{"compound": "carbon–platinum neutral-atom pair in isolation", "system": "lowest state found, impact parameter b = 0, vs. E_cm", "method": "scalar-relativistic LDA", "remark": "not checked against measurements; lacks spin-orbit coupling, which matters here", "internuclear separation at closest approach for E = 1 eV [Å]": 1.250, "internuclear separation at closest approach for E = 3 eV [Å]": 1.222, "internuclear separation at closest approach for E = 10 eV [Å]": 1.147, "internuclear separation at closest approach for E = 30 eV [Å]": 1.022, "internuclear separation at closest approach for E = 100 eV [Å]": 0.835}